VCuAu₂ (P4/mmm) was studied in DFT (r2SCAN), where its E_f equals -0.11 eV/atom.

Within DFT (r2SCAN), LaPtZn (Pnma) is found to have an E_f of -0.97 eV/atom.

Within DFT (r2SCAN), Ca8Pt2Cu (Cm) is found to have an E_f of -0.41 eV/atom.

Within DFT (r2SCAN), InAl2B28 (P1) is found to have an E_f of -0.02 eV/atom.

CuPdO₂ (Pmna) was studied in DFT (r2SCAN), where its E_f equals -0.71 eV/atom.

YMg14Mn (P-6m2) was studied in DFT (r2SCAN), where its E_f equals 0.03 eV/atom.

Within DFT (r2SCAN), Hf₅Mn₄Ag (P4/mmm) is found to have an E_f of -0.02 eV/atom.

Y4Rh7Bi6 (Im-3m) was studied in DFT (r2SCAN), where its E_f equals -0.65 eV/atom.

Within DFT (r2SCAN), Rh₉IrZn₂ (P4/mmm) is found to have an E_f of -0.10 eV/atom.

Within r²SCAN+rVV10, HfTi₂Se₆ (P3̄1m) is found to have an E_f of -1.37 eV/atom.

Ti₂Sn (Cmcm) was studied in DFT (r2SCAN), where its E_f equals -0.36 eV/atom.

Ba₆Sc₂Ti₄O₁₇ (P6₃/mmc) was studied in DFT (r2SCAN), where its E_f equals -3.45 eV/atom.

Within r²SCAN+rVV10, BaPd₂Bi₂ (P4/nmm) is found to have an E_f of -0.70 eV/atom.

Within DFT (r2SCAN), YPdAl4 (Cmcm) is found to have an E_f of -0.64 eV/atom.

KH₃Se₂O₈ (P2₁/c) was studied in DFT (r2SCAN), where its E_f equals -0.98 eV/atom.

W3Cr2 (P4/mmm) was studied in DFT (r2SCAN), where its E_f equals 0.14 eV/atom.